Q: What does ωB97M(2)//PBE0-D3(BJ) give for the gas-phase reaction CH2CCHNH2 → CHCCHNH + H2 (remark: not checked against measurements)?
A: The heat of reaction, ΔH, at 298 K is 118.1 kJ mol⁻¹.

Task: estimate the ωB97M-V//ωB97X-D3(BJ) result for the reaction of SiHCl2OH with H2O to form SiHCl(OH)2 and HCl in the gas phase.
Answer: reaction enthalpy ΔHr (298 K) -15.6 kJ mol⁻¹, reaction free energy ΔG at 100 °C and 1 bar -16.2 kJ mol⁻¹, reaction free energy ΔG at 200 °C and 1 bar -16.5 kJ mol⁻¹, reaction free energy ΔG at 300 °C and 1 bar -16.9 kJ mol⁻¹ and reaction free energy ΔG at 400 °C and 1 bar -17.4 kJ mol⁻¹

Task: estimate the CCSD(T)//ωB97X-D3(BJ) result for the gas-phase ligand exchange Sc(CH3)Br2 + Al(CH3)3 → Sc(CH3)2Br + Al(CH3)2Br (remark: not checked against measurements).
Answer: reaction enthalpy ΔHr (298 K) 59.0 kJ mol⁻¹

Task: estimate the CCSD(T)//ωB97X-D3(BJ) result for the gas-phase ligand-exchange reaction AlH2(C2H5) + SiH4 → AlH3 + SiH3CH2CH3 (remark: not checked against measurements).
Answer: reaction enthalpy ΔHr (298 K) -3.4 kJ mol⁻¹

Task: estimate the r²SCAN-D4//ωB97X-D3(BJ) result for the gas-phase protolysis Ga(CH3)3 + CH3C(O)OH → Ga(CH3C(O)O)(CH3)2 + CH4.
Answer: reaction enthalpy ΔHr (298 K) -167.1 kJ mol⁻¹

Task: estimate the ωB97M-V//ωB97X-D3(BJ) result for the reaction of ReF6 with HCl to form ReClF5 and HF in the gas phase (remark: this method missed its lab check on transition metals' reaction enthalpies; strong spin-orbit coupling is left out).
Answer: reaction enthalpy ΔHr (298 K) 13.6 kJ mol⁻¹, reaction free energy ΔG at 100 °C and 1 bar 11.2 kJ mol⁻¹, reaction free energy ΔG at 200 °C and 1 bar 10.7 kJ mol⁻¹, reaction free energy ΔG at 300 °C and 1 bar 10.2 kJ mol⁻¹ and reaction free energy ΔG at 400 °C and 1 bar 9.8 kJ mol⁻¹

Q: What does PW6B95-D3(BJ)//ωB97X-D3(BJ) give for the gas-phase reaction of TaCl5 with CH3C(O)OH to form Ta(CH3C(O)O)Cl4 by proton transfer and HCl elimination (remark: the same calculation in ωB97M-V missed its lab check on transition metals' reaction enthalpies)?
A: The reaction enthalpy ΔHr (298 K) is -35.8 kJ mol⁻¹.

Q: What does r²SCAN-D4//ωB97X-D3(BJ) give for the gas-phase reaction Hf(CH3O)(MeCp)2(CH3) + cyclo[OSiH2OSiH2] → Hf(OSiH2OSiH2(cyclo[C(CH3)CHCHCHCH]))(CH3O)(MeCp)(CH3) (second reactant: a molecular model of a siloxane ring of two Si; surface modeled: silica) (remark: not checked against measurements)?
A: The reaction enthalpy ΔHr (298 K) is -77.0 kJ mol⁻¹.

Q: What does PBE0-D3(BJ)//ωB97X-D3(BJ) give for the gas-phase reaction Mo(CO)5 + Si(NH2)(OSiH3)3 → MoH(NHSi(OSiH3)3)(CO)5 (second reactant: a molecular model of an amino group on oxide; surface modeled: silicon oxynitride) (remark: not checked against measurements; the pair has a much lower bound form, so the molecule may stay on the site instead; the path may end in a higher isomer of the product)?
A: The reaction enthalpy ΔHr (298 K) is 23.9 kJ mol⁻¹.

Task: estimate the r²SCAN-D4//ωB97X-D3(BJ) result for the gas-phase ligand exchange SnH2Cl2 + SiH4 → SnH3Cl + SiH3Cl (remark: not checked against measurements).
Answer: reaction enthalpy ΔHr (298 K) -1.3 kJ mol⁻¹

Task: estimate the CCSD(T)//ωB97X-D3(BJ) result for the gas-phase ligand-exchange reaction SiBr(CH3)3 + Al(CH3)3 → Si(CH3)4 + Al(CH3)2Br (remark: not checked against measurements).
Answer: reaction enthalpy ΔHr (298 K) -64.3 kJ mol⁻¹

Q: What does PW6B95-D3(BJ)//ωB97X-D3(BJ) give for the reaction of IrCl(CO)3 with HI to form IrI(CO)3 and HCl in the gas phase (remark: the same calculation in ωB97M-V missed its lab check on transition metals' reaction enthalpies)?
A: The reaction enthalpy ΔHr (298 K) is -36.5 kJ mol⁻¹.

Q: What does ωB97M-V//ωB97X-D3(BJ) give for the gas-phase reaction Mo(cyclo[CH2CHCHCHCHCHCH])(CO)2 + Si(OH)(OSiH3)3 → MoH(OSi(OSiH3)3)(cyclo[CH2CHCHCHCHCHCH])(CO)2 (second reactant: a molecular model of a lone silanol; surface modeled: silica) (remark: not checked against measurements; the path may end in a higher isomer of the product)?
A: The reaction enthalpy ΔHr (298 K) is -97.2 kJ mol⁻¹, the reaction free energy ΔG at 100 °C and 1 bar is -12.9 kJ mol⁻¹, the reaction free energy ΔG at 200 °C and 1 bar is 10.5 kJ mol⁻¹, the reaction free energy ΔG at 300 °C and 1 bar is 33.8 kJ mol⁻¹ and the reaction free energy ΔG at 400 °C and 1 bar is 57.0 kJ mol⁻¹.

Q: What does ωB97M-V//ωB97X-D3(BJ) give for the gas-phase silylation Co(acac)2 + Si2H6 → Co(SiH3)(acac) + SiH3OC(CH3)(CHC(CH3)(O)) (acac: acetylacetonate) (remark: not checked against measurements)?
A: The reaction enthalpy ΔHr (298 K) is 126.8 kJ mol⁻¹, the reaction free energy ΔG at 100 °C and 1 bar is 111.4 kJ mol⁻¹, the reaction free energy ΔG at 200 °C and 1 bar is 107.6 kJ mol⁻¹, the reaction free energy ΔG at 300 °C and 1 bar is 103.9 kJ mol⁻¹ and the reaction free energy ΔG at 400 °C and 1 bar is 100.3 kJ mol⁻¹.

Q: What does PW6B95-D3(BJ)//ωB97X-D3(BJ) give for the gas-phase ligand-exchange reaction RhCl(CO)2 + GeH4 → RhH(CO)2 + GeH3Cl (remark: not checked against measurements)?
A: The reaction enthalpy ΔHr (298 K) is 17.2 kJ mol⁻¹.

Task: estimate the PBE0-D3(BJ)//ωB97X-D3(BJ) result for the formation of Ga(C2H4)(C2H5)2 and CH4 from Ga(C2H5)3 and CH3 via gas-phase abstraction.
Answer: reaction enthalpy ΔHr (298 K) -67.1 kJ mol⁻¹

Task: estimate the PBE0-D3(BJ)//ωB97X-D3(BJ) result for the gas-phase abstraction Nb(N(CH3)2)5 + H → Nb(CH3NCH2)(N(CH3)2)4 + H2 (remark: the same calculation in ωB97M-V missed its lab check on transition metals' reaction enthalpies).
Answer: reaction enthalpy ΔHr (298 K) -96.7 kJ mol⁻¹

Task: estimate the CCSD(T)//ωB97X-D3(BJ) result for the gas-phase protolysis WHCl4 + H2 → WH2Cl3 + HCl (remark: the same calculation in ωB97M-V missed its lab check on transition metals' reaction enthalpies; a structure keeps a stray imaginary mode; strong spin-orbit coupling is left out).
Answer: reaction enthalpy ΔHr (298 K) 59.6 kJ mol⁻¹

Q: What does ωB97M-V//ωB97X-D3(BJ) give for the gas-phase abstraction Al(C2H5)3 + O → Al(CH3CH)(C2H5)2 + OH?
A: The reaction enthalpy ΔHr (298 K) is -43.9 kJ mol⁻¹, the reaction free energy ΔG at 100 °C and 1 bar is -56.2 kJ mol⁻¹, the reaction free energy ΔG at 200 °C and 1 bar is -59.8 kJ mol⁻¹, the reaction free energy ΔG at 300 °C and 1 bar is -63.5 kJ mol⁻¹ and the reaction free energy ΔG at 400 °C and 1 bar is -67.2 kJ mol⁻¹.

Task: estimate the ωB97M-V//ωB97X-D3(BJ) result for the gas-phase silylation Mo(CH2CHCH2)4 + SiH4 → Mo(CH2CHCH2)3(SiH3) + CH3CHCH2 (remark: not checked against measurements).
Answer: reaction enthalpy ΔHr (298 K) 1.5 kJ mol⁻¹, reaction free energy ΔG at 100 °C and 1 bar -25.6 kJ mol⁻¹, reaction free energy ΔG at 200 °C and 1 bar -32.2 kJ mol⁻¹, reaction free energy ΔG at 300 °C and 1 bar -38.7 kJ mol⁻¹ and reaction free energy ΔG at 400 °C and 1 bar -45.0 kJ mol⁻¹

Task: estimate the PBE0-D3(BJ)//ωB97X-D3(BJ) result for the gas-phase reaction of InCl3 with (CH3)2NNH2 to form In(CH3N(CH3)NH)Cl2 by proton transfer and HCl elimination.
Answer: reaction enthalpy ΔHr (298 K) 78.1 kJ mol⁻¹

Q: What does ωB97M-V//ωB97X-D3(BJ) give for the gas-phase metathesis of Ti(CH3)Cl3 with SiH3N(CH3)2 to form Ti(N(CH3)2)(CH3)Cl2 and SiH3Cl (remark: not checked against measurements)?
A: The reaction enthalpy ΔHr (298 K) is 7.0 kJ mol⁻¹, the reaction free energy ΔG at 100 °C and 1 bar is 7.2 kJ mol⁻¹, the reaction free energy ΔG at 200 °C and 1 bar is 7.6 kJ mol⁻¹, the reaction free energy ΔG at 300 °C and 1 bar is 8.2 kJ mol⁻¹ and the reaction free energy ΔG at 400 °C and 1 bar is 8.7 kJ mol⁻¹.

Task: estimate the CCSD(T)//ωB97X-D3(BJ) result for the gas-phase oxidative addition RhCl(CO) + HBr → RhHBrCl(CO) (remark: the same calculation in ωB97M-V missed its lab check on transition metals' reaction enthalpies).
Answer: reaction enthalpy ΔHr (298 K) -126.6 kJ mol⁻¹

Task: estimate the CCSD(T)//ωB97X-D3(BJ) result for the gas-phase protolysis SiCl(CH3)3 + CH3SH → SiCl(CH3)2(SCH3) + CH4.
Answer: reaction enthalpy ΔHr (298 K) -60.2 kJ mol⁻¹

Task: estimate the ωB97M-V//ωB97X-D3(BJ) result for the gas-phase protolysis Mo(CH2CHCH2)4 + N2H4 → Mo(CH2CHCH2)3(NH2NH) + CH3CHCH2 (remark: this method missed its lab check on transition metals' reaction enthalpies).
Answer: reaction enthalpy ΔHr (298 K) -45.7 kJ mol⁻¹, reaction free energy ΔG at 100 °C and 1 bar -56.1 kJ mol⁻¹, reaction free energy ΔG at 200 °C and 1 bar -58.8 kJ mol⁻¹, reaction free energy ΔG at 300 °C and 1 bar -61.4 kJ mol⁻¹ and reaction free energy ΔG at 400 °C and 1 bar -64.1 kJ mol⁻¹

Task: estimate the ωB97M-V//ωB97X-D3(BJ) result for the gas-phase ligand exchange SiF4 + Si(CH3)3(N(CH3)2) → SiF3N(CH3)2 + SiF(CH3)3 (remark: not checked against measurements).
Answer: reaction enthalpy ΔHr (298 K) -33.7 kJ mol⁻¹, reaction free energy ΔG at 100 °C and 1 bar -38.3 kJ mol⁻¹, reaction free energy ΔG at 200 °C and 1 bar -39.5 kJ mol⁻¹, reaction free energy ΔG at 300 °C and 1 bar -40.7 kJ mol⁻¹ and reaction free energy ΔG at 400 °C and 1 bar -42.0 kJ mol⁻¹

Task: estimate the ωB97M-V//ωB97X-D3(BJ) result for the gas-phase protolysis SiH2I2 + CH3C(O)OH → SiHI2OC(CH3)(O) + H2.
Answer: reaction enthalpy ΔHr (298 K) -74.5 kJ mol⁻¹, reaction free energy ΔG at 100 °C and 1 bar -53.8 kJ mol⁻¹, reaction free energy ΔG at 200 °C and 1 bar -48.1 kJ mol⁻¹, reaction free energy ΔG at 300 °C and 1 bar -42.6 kJ mol⁻¹ and reaction free energy ΔG at 400 °C and 1 bar -37.3 kJ mol⁻¹

Q: What does ωB97M-V//ωB97X-D3(BJ) give for the gas-phase conversion of VOCl3 to VO(SiHCl2)Cl2 via silylation by SiH2Cl2 with release of HCl (remark: not checked against measurements; a species has a lower, rearranged form)?
A: The reaction enthalpy ΔHr (298 K) is 88.3 kJ mol⁻¹, the reaction free energy ΔG at 100 °C and 1 bar is 90.1 kJ mol⁻¹, the reaction free energy ΔG at 200 °C and 1 bar is 91.6 kJ mol⁻¹, the reaction free energy ΔG at 300 °C and 1 bar is 93.2 kJ mol⁻¹ and the reaction free energy ΔG at 400 °C and 1 bar is 94.8 kJ mol⁻¹.

Q: What does PW6B95-D3(BJ)//ωB97X-D3(BJ) give for the gas-phase ligand-exchange reaction ReF6 + BH3 → ReHF5 + BH2F (remark: not checked against measurements; strong spin-orbit coupling is left out)?
A: The reaction enthalpy ΔHr (298 K) is -67.4 kJ mol⁻¹.

Q: What does PW6B95-D3(BJ)//ωB97X-D3(BJ) give for the gas-phase reaction of SnCl4 with CH3C(O)OH to form Sn(CH3C(O)O)Cl3 by proton transfer and HCl elimination?
A: The reaction enthalpy ΔHr (298 K) is 24.1 kJ mol⁻¹.

Q: What does r²SCAN-D4//ωB97X-D3(BJ) give for the reaction of Mo(OH)3Cl with H2O to form Mo(OH)4 and HCl in the gas phase (remark: the same calculation in ωB97M-V missed its lab check on transition metals' reaction enthalpies)?
A: The reaction enthalpy ΔHr (298 K) is 72.0 kJ mol⁻¹.

Q: What does ωB97M-V//ωB97X-D3(BJ) give for the gas-phase reaction of Rh(CH2CHCH2)(CO)2 with HBr giving the oxidative-addition product RhH(CH2CHCH2)Br(CO)2 (remark: this method missed its lab check on transition metals' reaction enthalpies; the path may end in a higher isomer of the product)?
A: The reaction enthalpy ΔHr (298 K) is -50.8 kJ mol⁻¹, the reaction free energy ΔG at 100 °C and 1 bar is 7.6 kJ mol⁻¹, the reaction free energy ΔG at 200 °C and 1 bar is 23.4 kJ mol⁻¹, the reaction free energy ΔG at 300 °C and 1 bar is 39.2 kJ mol⁻¹ and the reaction free energy ΔG at 400 °C and 1 bar is 55.0 kJ mol⁻¹.